Computed values

Crystal; Functional; Density of states N(E) averaged over approximately E_F ± 0.4 eV [states/eV per atom]
L12 ScRh3; DFT-LDA; 0.888